DFT results

## bare α-Al2O3(1-102), C atom (in C2H3O2; bonded to 2 O and C) of reacted acetic acid (split into C2H3O2 (on Al) and H (on O)), coverage 0.82 per nm²
r2SCAN on r2SCAN+rVV10 geometries results
remark: other products may be lower; less sure, as electrons probably drifted into a level that the hole pulls down
Bader charge of C with the core hole (hole charge included): 0.49 e
core-hole-induced increase in the adsorbate's Bader electron count (overestimates CT): 0.25

## β-ZrF4(-111), ligand transfer F* + SnCl4 → Cl* + SnFCl3, which hands Cl to a top Zr atom (originally bonded to 6 F), 1.80 nm² cell
ωB97M-V//r2SCAN+rVV10 results
remark: not checked against measurements
adsorption energy before reaction (negative if bound): -0.58 eV
energy of reaction between the separated reactants and the separated products: 0.65 eV
reaction energy before product desorption, relative to the separated reactants: -0.27 eV
energy to desorb the gaseous product: 0.92 eV

## β-Si3N4, boron on the silicon site neighboring magnesium on the silicon site, charge 0, spin 1/2, about C1 symmetry, nucleus: Mg with 4 N at 1.90 to 2.06 Å, part of the defect, 2.06 Å from the atom with the most spin
DD-PBE0 on HSE06 geometries results
remark: the isotropic part lacks core polarization
²⁵Mg isotropic hyperfine coupling constant: 2.12 MHz
b(²⁵Mg) = (A∥ − a)/2: -0.60 MHz

## bare amorphous InGaZnO4, N atom (bonded to 2 C and Ta, and to Zn of the surface) of intact adsorbed Ta(NMe2)5, coverage 0.86 per nm²
HSE06 ΔSCF on r2SCAN+rVV10 geometries results
remark: not checked against measurements; one small patch, and a learned potential made the glass; partly dissociated, with a bond stretched by over 18%; at best metastable, as a reacted form is lower; a bond of the surface opens
core-level N 1s binding-energy shift relative to N bonded to 2 C and Ta in gaseous Ta(NMe2)5, a mean over 5 such atoms: 0.84 eV

## AuAl2 (Fm-3m), CaF2-type, under pure shear stress on (111) along [11-2]
r²SCAN results
remark: past the first instability in r2SCAN
length of the most stretched Al–Al bond at 21% shear strain: 3.356 Å
length of the most stretched Al–Al bond at 24.5% shear strain: 3.477 Å
length of the most stretched Al–Al bond at 28% shear strain: 3.611 Å
length of the most stretched Al–Al bond at 31.5% shear strain: 3.767 Å

## the aqueous cleavage of the Si-C bond of Si(CH3)(OH)2-CH3 (a cluster model of a low-k organosilicate) by acid hydrolysis with H3O⁺, 3 further explicit waters, etchant at 1 mol/L, dissociative path
ωB97M-V/SMD//B3LYP-D4 results
remark: this method missed its lab check; the change with temperature is unreliable; probably too high, as the hydronium must stay beside the bond
Gibbs free energy barrier at 80 °C (largest rise from the reactants or any preceding minimum): 172.8 kJ/mol
log10(k_Eyring/s⁻¹) per bond at 80 °C with 1 mol/L etchant: -12.7
Gibbs free energy barrier at 160 °C (largest rise from the reactants or any preceding minimum): 188.6 kJ/mol
log10(k_Eyring/s⁻¹) per bond at 160 °C with 1 mol/L etchant: -9.8

## substoichiometric polar Pca2_1 ZrO2 with uncompensated oxygen vacancies occupying 1.56% of the O sublattice, Zr32O63 supercell of a (001) film at -2% biaxial strain, uniform switching path through Pbcm with oxygen crossing the cation planes
r²SCAN results
remark: the same calculation in r2SCAN+rVV10 missed its lab check; real films switch at far lower fields
intrinsic coercive field from the maximum slope of the switching path, forward: 16.5 MV/cm
intrinsic coercive field from max. dE/dP along the path, backward switching: 16.6 MV/cm

## clean θ-TaN(0001) slab terminated in Ta, ordered monolayer of the phosphonic acid C8H19O3P (R-PO(OH)2 → RPO3H* + ½ H2, R = octyl), 1-molecule cell, 4.48 molecules/nm²
rev-vdW-DF2 results
remark: not checked against measurements
work function Φ of the uncoated substrate: 5.31 eV

## ZnO, sulfur on the oxygen site neighboring a vacant zinc site, charge -1, spin 1/2, about Cs symmetry, nucleus: Zn with 4 O at 1.90 to 2.03 Å, 4.14 Å from the atom with the most spin, mean of 2 alike
DD-PBE0 on HSE06 geometries results
remark: this charge is never the stable one
⁶⁷Zn electric quadrupole coupling e²qQ/h: -15.1 MHz
∫(ρ↑ − ρ↓) dV over the atom's Voronoi cell: 0.001 electrons

## hexagonal La2O3, germanium on the lanthanum site neighboring germanium on the lanthanum site, charge -1, spin 1/2, about C1 symmetry, nucleus: La with 7 O at 2.33 to 2.88 Å, 3.81 Å from the atom with the most spin
r2SCAN on HSE06 geometries results
remark: this charge is never the stable one
∫(ρ↑ − ρ↓) dV over the atom's Voronoi cell: 0.009 electrons

## 4H-SiC(000-1) surface with every top C atom bearing one H, once 24.4 O/nm² have been adsorbed, simulation cell with a 0.98 nm² cross-section parallel to the surface
HSE06//r2SCAN+rVV10 results
remark: a rebuilt layer, which a real surface needn't reach; on the hexagonally stacked one of this polytype's two terraces; r2SCAN+rVV10 missed its lab check on level shifts
surface-modification-induced change in vacuum level relative to the electrostatic potential at the slab center: 0.98 eV

## non-crystalline In–Ga–Zn oxide with [In]:[Ga]:[Zn] = 4:1:1, Ga atom (bonded to 4 O; 2.99 Å from the defect) at an O vacancy holding two H (charge +2; as one H on metal and a hydroxyl; the missing O was bonded to 4 In; nearest metals In at 2.1 Å, In at 2.3 Å, In at 2.5 Å, In at 2.6 Å and Ga at 3.3 Å)
HSE06 on r2SCAN geometries results
remark: such values missed their lab check; a learned potential made the glass
⁷¹Ga quadrupole coupling constant (C_Q): 12.2 MHz

## one Ag adatom on the Cu(110) surface biaxially compressed by 3%
transition-state theory on r2SCAN+rVV10 results
remark: not checked against measurements
single-path hopping rate in the second most favorable direction at 25 °C: 0.0012 s⁻¹
single-path hopping rate in the second most favorable direction at 100 °C: 1.5 s⁻¹
single-path hopping rate in the second most favorable direction at 250 °C: 4900 s⁻¹
single-path hopping rate in the second most favorable direction at 400 °C: 440000 s⁻¹

## Hf on Ru's site in amorphous Ru50Ti50, mean over sites
r²SCAN results
remark: not checked against measurements; a learned potential made the glass; only 2 sites gave a value; sites were chosen for an easy hop of the host's atom
binding energy to a neighboring Ru vacancy (positive = attractive): -0.23 eV

## Si(SiH3)(OH)2-SiH3 + HO2⁻ reaction in water (Si–Si bond oxidation, silicon cluster model), without extra explicit H₂O, c(etchant) = 1 mol/L, stepwise oxidation route
r2SCAN-D4/SMD//B3LYP-D4 results
remark: this method missed its lab check; with so few waters the separated reactants lie too high, so the etchant seems too reactive
ΔG(separated reactants → reactant complex) at 25 °C: -41.0 kJ/mol
relative Gibbs energy of TS1 (Si-O bond forming and H transfer, 25 °C, separated reactants taken as zero): -9.6 kJ/mol
free energy ΔG of the reaction intermediate referenced to infinitely separated reactants (adduct, 25 °C): -43.8 kJ/mol
free energy of the second transition state (formation of the Si-O bond with cleavage of the Si-Si and O-O bonds) with respect to the isolated reactants at 25 °C: -58.5 kJ/mol
G(product complex) − G(separated reactants) at 25 °C: -576.5 kJ/mol

## gaseous BCl2(NiPr2), name: dichloro(diisopropylamino)borane
ωB97M-V//ωB97X-D3(BJ) results
remark: the ion is at best metastable
proportion of B 2p character in the extra electron's orbital in the optimised anion structure: 47 %
proportion of Cl 3p character in the extra electron's orbital in the optimised anion structure: 18 %
proportion of B 2s character in the extra electron's orbital in the optimised anion structure: 15 %
excess-electron MO fraction outside the free atoms' occupied AO shells (optimized anion): 12 %
RMS radius of the excess-electron orbital in the relaxed anion: 1.9 Å

## Zr (P6_3/mmc), substitutional magnesium
RPBE on r2SCAN geometries results
remark: not checked against measurements
solution energy of Mg relative to bulk Mg: 0.11 eV

## a single In adatom at a B step (with a triangular microfacet) of Pt(111)
transition-state theory on PBEsol results
remark: the same calculation in r2SCAN+rVV10 missed its lab check on barriers; only a scale, as the barrier is under 3 kT
adatom jump rate per path on the terrace at 250 °C: 1e+11 s⁻¹
adatom jump rate per path on the terrace at 400 °C: 1.9e+11 s⁻¹

## amorphous Ga-Zn oxide (Ga:Zn = 1:2), O atom (bonded to 4 Zn at 1.89 to 1.97 Å), defect-free, quenched sample 6
r²SCAN results
remark: such values missed their lab check; a learned potential made the glass
¹⁷O quadrupole coupling constant (C_Q): -1.82 MHz
quadrupolar asymmetry parameter ηQ: 0.71

## Si, substitutional gold neighboring interstitial chromium, charge +1, spin 1, about C3v symmetry, nucleus: Si with 4 Si at 2.34 to 2.35 Å, 4.82 Å from the atom with the most spin, mean of 3 alike
HSE06 results
remark: may be spin-contaminated; the isotropic part lacks core polarization
isotropic HFCC of ²⁹Si: -6.71 MHz
anisotropic ²⁹Si hyperfine constant b (A∥ = a + 2b): 1.33 MHz

## atomic H adsorbed on Co/Si-terminated CoSi(100) precovered with 1.9 (EtCp) per nm², 1.56 nm² of surface per periodic cell
rev-vdW-DF2 results
remark: this method missed its lab check on clean surfaces; the clean surface's cell may differ in width
ΔE_ads relative to the clean surface (positive = weaker adsorption): -0.02 eV

## zircon-type HfSiO4, migration of the aluminum interstitial, path: the lowest for long-range travel, charge +1
PBEsol results
remark: not checked against measurements
activation energy for migration: 1.53 eV

## clean GaN(10-10), band of the skeletal bend at N bonded to two C and two Ga (mixed with the skeletal bend at Ga bonded to four N; the lower in wavenumber of 2 such; one mode per cell) at the reacting site after the step Hf(NMe2)4 → Hf(NMe2)3* + NMe2*, cell covering 1.0 square nanometres
PBEsol results
remark: not checked against measurements; the product may have lower forms; rough, from few k-points
infrared intensity per cell, sum of the two in-plane polarizations: 120 km/mol

## Pt at the Σ19 (116) symmetric tilt grain boundary about [1-10] in bcc Mo, one segregated atom for every 0.61 nm² of boundary
r²SCAN results
remark: not checked against measurements
energy change on moving the solute from a substitutional site in bulk Mo to the free-surface site where cleavage leaves it: -1.85 eV